DFT results

PET-OMat-S (machine-learned potential) predicts that Rb2AuCl (space group #225) has a longitudinal speed of sound in a polycrystal of 2.118 km/s, a transverse speed of sound in a polycrystal of 1.131 km/s and an elastic Debye temperature of 114.7 K.